First-principles data

Compound	Case	Theory	Remark	Shortest Br_ads–Zn_surf bond distance [Å]	Shortest H_ads–O_surf bond distance [Å]
HBr adsorbed on fluorinated wurtzite ZnO(0001), with 5.6 bridging F per nm²	coverage 0.92 per nm², reacted: split into Br (on Zn) and H (on O), 1 Br-H bond opened	r²SCAN+rVV10	the slab has an unscreened polarization field	2.49	0.97